Simulation summary

[r2SCAN] Ga3Ho (P63/mmc, no. 194): density = 8.32 g/cm³, energy above competing phases = 11 meV/atom, states at Fermi level = 0.27 per eV per atom; vs measured: Ga3Ho (δ, β-PuAl3 type, P63/mmc): density 8.26 g/cm³ (X-ray diffraction)
[r2SCAN+rVV10] HfGe2O6 (C2/c, no. 15): density = 5.60 g/cm³, energy above competing phases = 106 meV/atom, cohesive energy = 6.01 eV/atom
[r2SCAN] IrMg2CuO6 (P1, no. 1): density = 6.47 g/cm³, energy above competing phases = 46 meV/atom, cohesive energy = 4.76 eV/atom
[r2SCAN+rVV10] NbTe4 (niobium tetratelluride) (P4/ncc, no. 130): density = 6.75 g/cm³, energy above competing phases = -28 meV/atom, cohesive energy = 3.74 eV/atom, states at Fermi level = 0.15 per eV per atom
[r2SCAN] Ti2Zn2Al (I4/mmm): density = 5.51 g/cm³, energy above competing phases = 34 meV/atom, cohesive energy = 3.50 eV/atom, states at Fermi level = 0.40 per eV per atom
[r2SCAN] Pb3TlY2 (Amm2, no. 38): density = 9.85 g/cm³, energy above competing phases = 23 meV/atom, cohesive energy = 3.59 eV/atom, states at Fermi level = 0.58 per eV per atom
[r2SCAN] Ag4TeO5 (C2/c, no. 15): density = 7.75 g/cm³, energy above competing phases = 10 meV/atom, cohesive energy = 3.34 eV/atom
[r2SCAN] Co3Fe2Ge (Cmmm, no. 65): density = 8.59 g/cm³, energy above competing phases = 35 meV/atom, cohesive energy = 4.74 eV/atom, states at Fermi level = 0.23 per eV per atom
[rev-vdW-DF2] mitrofanovite Pt3Te4 (R-3m): density = 10.88 g/cm³, energy above competing phases = -6 meV/atom, states at Fermi level = 0.31 per eV per atom
[r2SCAN] CuPdSr (Pnma, no. 62): density = 6.76 g/cm³, energy above competing phases = 66 meV/atom, cohesive energy = 3.60 eV/atom, states at Fermi level = 0.36 per eV per atom
[rev-vdW-DF2] RbSnF3 (R-3): density = 4.11 g/cm³, energy above competing phases = 19 meV/atom
[r2SCAN] Al3O3N (R-3m, no. 166): density = 3.74 g/cm³, energy above competing phases = 57 meV/atom, cohesive energy = 6.21 eV/atom; vs measured: Al3O3N (cubic, Fd-3m): density 3.78 g/cm³ (calculated from lattice parameter)
[r2SCAN] Zn4Te3S (P-43m, no. 215): density = 5.37 g/cm³, energy above competing phases = 46 meV/atom, cohesive energy = 2.57 eV/atom
[r2SCAN] MoBi17Y6O36 (P1, no. 1): density = 7.63 g/cm³, energy above competing phases = 118 meV/atom, cohesive energy = 4.74 eV/atom
[PBE0] Ti8CdCa3F40 (Cm, no. 8): density = 2.80 g/cm³, energy above competing phases = 25 meV/atom
[r2SCAN+U] V5Ba5O14 (P-3m1, no. 164): density = 5.53 g/cm³, energy above competing phases = 3 meV/atom
[r2SCAN+rVV10] rock-salt holmium monotelluride: density = 8.60 g/cm³, states at Fermi level = 0.532 per eV per atom
[r2SCAN+U+rVV10] Magnéli phase V5O9 (P-1, no. 2): density = 4.71 g/cm³, energy above competing phases = 2 meV/atom, states at Fermi level = 0.14 per eV per atom
[r2SCAN+rVV10] L10 PtCo: density = 15.98 g/cm³, energy above competing phases = 5 meV/atom, cohesive energy = 5.69 eV/atom, states at Fermi level = 0.69 per eV per atom; vs measured: PtCo (phase not stated): density 15.7 g/cm³ (X-ray density)
[r2SCAN] fluorite-type radium fluoride: density = 6.72 g/cm³, energy above competing phases = -824 meV/atom, cohesive energy = 5.15 eV/atom; vs measured: density 6.7 g/cm³ (cubic, 298 K)
[r2SCAN+D4] ScGeSe3 (Cmc21, no. 36): density = 4.88 g/cm³, energy above competing phases = 102 meV/atom, states at Fermi level = 0.22 per eV per atom
[r2SCAN] ZnNaKAs2O7 (P21/c, no. 14): density = 3.51 g/cm³, energy above competing phases = -1 meV/atom, cohesive energy = 4.12 eV/atom
[r2SCAN+U] orthorhombic VCaO3: density = 4.29 g/cm³, energy above competing phases = -3 meV/atom; vs measured: density 4.291 g/cm³ (perovskite type, X-ray cell volume)
[r2SCAN+rVV10] GaSr3N3 (P63/m, no. 176): density = 4.70 g/cm³, energy above competing phases = -27 meV/atom, cohesive energy = 4.18 eV/atom; vs measured: density 4.616 g/cm³ (hexagonal, 235 K, X-ray density)